DFT results

Zr2SnSiO8 [Imm2] was studied in r2SCAN, where its theoretical electronic band gap equals 3.1 eV.